First-principles data

According to DD-PBE0 on r²SCAN geometries, Cd dissolved interstitially in low-k organosilicate glass (SiCOH) with two CH3 groups for every three Si (averaged over the lowest-energy site in each cell) (remark: not checked against measurements; the glass is a bond-switching model) has a charge-state transition level (2+/+) referenced to the VBM of 4.17 eV and a charge-state transition level (+/0) referenced to the VBM of 4.54 eV.

According to HSEsol, the As(Si)–As(Si) pair in Si (most stable geometry for each charge state) (remark: the pair may not be bound) has a charge-state transition level (2+/+) referenced to the VBM of 0.51 eV, a d(ET − EV)/dp, +2/+1 level of 2 meV/GPa and a pressure coefficient of the energy separation from the (+2/+1) level up to the CBM of -19 meV/GPa.

At the DD-r²SCAN level, Si on Hf's site in HfZrO4 in Pc (an ordered alloy, in its lowest form at each charge) (remark: not checked against measurements) shows a charge-state transition level (+/0) referenced to the VBM of 1.46 eV, a d(ET − EV)/dp, +1/0 level of 6 meV/GPa and a pressure coefficient of the energy separation from the (+1/0) level up to the CBM of 8 meV/GPa.

According to HISS, the Vac(Al) defect in AlN (total spin moment of 2 μB in the -1 charge state and 1 μB in the -2 charge state) (remark: this method missed its lab check) has a charge-state transition level (−/2−) referenced to the VBM of 2.90 eV and a charge-state transition level (−/2−) under the CBM of 3.71 eV.

At the DD-r²SCAN level, interstitial Au in 4H-SiC in P63mc (in its lowest form at each charge) (remark: not checked against measurements) shows a charge-state transition level (2+/+) referenced to the VBM of 0.72 eV, a d(ET − EV)/dp, +2/+1 level of 3 meV/GPa and a pressure coefficient of the energy separation from the (+2/+1) level up to the CBM of 0 meV/GPa.

At the HSE06 + a hydrogenic model with r²SCAN's band mass level, the Nb(Ti) defect in cubic SrTiO3 in Pm-3m, cubic (remark: less sure for a partly filled d or f shell; the host's gap is unsure; this method missed its lab check) shows a charge-state transition level (+/0) referenced to the VBM of 3.33 eV and a charge-state transition level (+/0) under the CBM of 0.00 eV.

According to PBEsol on r²SCAN geometries, an extra In atom in organosilicate glass (SiCOH) with one methyl group to each Si (mean over cells' lowest sites) (remark: not checked against measurements; the glass is a bond-switching model) has a charge-state transition level (+/0) referenced to the VBM of 3.81 eV.

At the hybrid DFT (HSE06) level, substitutional N at the O site in a-InGaZnO with In:Ga:Zn = 1:1:2 (average over sites) (remark: a learned potential made the glass; not checked against measurements, and a related check on crystals missed) shows a charge-state transition level (+/−) referenced to the VBM of 1.45 eV.

At the r²SCAN+rVV10+SOC level, indium ad-atom on a free-standing single sheet of hexagonal BN (remark: the electrons may not be bound; such values missed their lab check) shows a charge-state transition level (0/−) referenced to the VBM of 4.91 eV and a charge-state transition energy E(0/-1) on the absolute vacuum scale of -1.13 eV.

According to PBEsol on r²SCAN geometries, an extra Bi atom in organosilicate glass (SiCOH) with CH2 as a quarter of its bridges (mean over cells' lowest sites) (remark: not checked against measurements; the glass is a bond-switching model) has a charge-state transition level (2+/+) referenced to the VBM of 0.40 eV, a charge-state transition level (+/0) referenced to the VBM of 2.10 eV and a charge-state transition level (0/−) referenced to the VBM of 3.54 eV.

At the r²SCAN with HSE06 band edges level, the Si(O) defect in trigonal YOF (remark: a charge may not be stable; the carriers may be the host's own; the host's gap may be too narrow; the carriers probably lie mostly on the host's atoms) shows a charge-state transition level (2−/3−) referenced to the VBM of 6.44 eV and a charge-state transition level (2−/3−) under the CBM of 0.20 eV.

At the dielectric-dependent range-separated hybrid r²SCAN level, substitutional defect As_S in an unsupported 2H-WS2 sheet one monolayer thick (remark: such values missed their lab check) shows a charge-state transition level (0/−) referenced to the VBM of 0.96 eV, a charge-state transition level (0/−) under the CBM of 1.97 eV and a charge-state transition energy E(0/-1) on the absolute vacuum scale of -5.47 eV.

At the DFT (r2SCAN) level, the Si(Hf) defect in monoclinic HfO2 (total spin moment of 1 μB in the -1 charge state and 0 μB in the -2 charge state) (remark: this method missed its lab check) shows a charge-state transition level (−/2−) referenced to the VBM of 4.33 eV and a charge-state transition level (−/2−) under the CBM of 0.25 eV.

According to dielectric-dependent range-separated hybrid r²SCAN, vanadium on Mo's site beside a vacancy of Se in free-standing monolayer 2H-MoSe2 (remark: such values missed their lab check) has a charge-state transition level (+/0) referenced to the VBM of 0.17 eV, a charge-state transition level (+/0) under the CBM of 2.27 eV, a charge-state transition energy E(+1/0) on the absolute vacuum scale of -5.82 eV, a charge-state transition level (0/−) referenced to the VBM of 1.04 eV, a charge-state transition level (0/−) under the CBM of 1.39 eV and a charge-state transition energy E(0/-1) on the absolute vacuum scale of -4.94 eV.

At the r²SCAN with HSE06 band edges level, the Mo(i) defect in alpha-Al2O3 (remark: a lower state may be missing; less sure for a partly filled d or f shell; an unsure finite-size correction; the carriers may be the host's own; a charge may not be stable; the host's gap may be too narrow; the guest may have taken a host atom's site) shows a charge-state transition level (6+/5+) referenced to the VBM of 0.90 eV and a charge-state transition level (6+/5+) under the CBM of 7.21 eV.

According to hybrid DFT (HSE06), the C(Mo) defect in 2H-MoS2 has a charge-state transition level (0/−) referenced to the VBM of 0.47 eV and a charge-state transition level (0/−) under the CBM of 0.98 eV.

According to hybrid DFT (HSE06), the Mo(Mg) defect in rutile MgF2 in P42/mnm, tetragonal (remark: less sure for a partly filled d or f shell; a charge may not be stable; the host's gap may be too narrow) has a charge-state transition level (0/2−) referenced to the VBM of 9.43 eV and a charge-state transition level (0/2−) under the CBM of 0.03 eV.

According to r²SCAN with HSE06 band edges, the Al(i) defect in c-BAs (remark: a lower state may be missing; an unsure finite-size correction) has a charge-state transition level (3+/2+) referenced to the VBM of 0.46 eV and a charge-state transition level (3+/2+) under the CBM of 1.37 eV.

At the hybrid DFT (HSE06) level, O on Ge's site in diamond-cubic Ge in Fd-3m (remark: an unsure finite-size correction; a charge may not be stable; not converged with the cell's size; spin-orbit coupling matters here, and is left out; a less sure level; this method missed its lab check) shows a charge-state transition level (−/2−) referenced to the VBM of 0.60 eV and a charge-state transition level (−/2−) under the CBM of 0.16 eV.

At the HISS level, P on N's site in wurtzite GaN in P63mc (net spin 1 μB at charge +1 and 0 μB at charge 0) (remark: this method missed its lab check) shows a charge-state transition level (+/0) referenced to the VBM of 0.35 eV and a charge-state transition level (+/0) under the CBM of 3.71 eV.

At the DD-r²SCAN level, Ga on Si's site in alpha-quartz SiO2 in P3221 (in its lowest form at each charge) (remark: not checked against measurements) shows a charge-state transition level (+/0) referenced to the VBM of 1.84 eV, a d(ET − EV)/dp, +1/0 level of 21 meV/GPa and a pressure coefficient of the energy separation from the (+1/0) level up to the CBM of 108 meV/GPa.

According to DD-RSH-CAM, Mo on Ta's site in Ta3N5 in Cmcm (on the 8f site with 6 N neighbours at a mean 2.09 Å) (remark: less sure for a partly filled d or f shell) has a charge-state transition level (+/0) referenced to the VBM of 1.67 eV, a charge-state transition level (+/0) under the CBM of 0.63 eV, a charge-state transition level (0/−) referenced to the VBM of 1.93 eV and a charge-state transition level (0/−) under the CBM of 0.37 eV.

According to dielectric-dependent range-separated hybrid r²SCAN, an adatom of W on free-standing monolayer WSe2 (2H) under 2% biaxial tension (remark: the same atoms are lower as another defect; such values missed their lab check) has a charge-state transition level (+/0) referenced to the VBM of 0.68 eV, a charge-state transition level (+/0) under the CBM of 1.61 eV, a charge-state transition energy E(+1/0) on the absolute vacuum scale of -5.17 eV, a charge-state transition level (0/−) referenced to the VBM of 1.74 eV, a charge-state transition level (0/−) under the CBM of 0.54 eV and a charge-state transition energy E(0/-1) on the absolute vacuum scale of -4.10 eV.

According to DD-RSH-CAM, vanadium incorporated on the Ga sublattice in ZnInGaO4 in R3m, rhombohedral (remark: less sure for a partly filled d or f shell; the host's gap may be too wide; this method missed its lab check) has a charge-state transition level (2+/+) referenced to the VBM of 1.56 eV, a charge-state transition level (2+/+) under the CBM of 2.91 eV, a charge-state transition level (+/0) referenced to the VBM of 2.82 eV and a charge-state transition level (+/0) under the CBM of 1.65 eV.